{"compound": "CsSnCl3", "space_group": "R3m, #160", "method": "r2SCAN+rVV10", "net magnetic moment [μB per atom]": 0.0}